Q: What does B3LYP give for BiSeBr [P21/m] (+2.25% shear strain between [010] and [100])?
A: The theoretical bandgap energy is 2.30 eV.
Experimentally, unstrained BiSeBr (Pnma) has an optical gap of 1.54 eV (light polarised E perpendicular to c).